| crystal | method | conduction band lineup (second layer measured from the first layer) [eV] | valence band lineup (first layer measured from the second layer) [eV] | calculated bandgap of the first layer [eV] | calculated bandgap of the second layer [eV] |
|---|---|---|---|---|---|
| InGaSb (In fraction 0.0625)/AlAsSb (Sb fraction 0.75) heterojunction on AlAs0.25Sb0.75(001) | HSE06+SOC | 0.266 | 0.660 | 0.547 | 1.47 |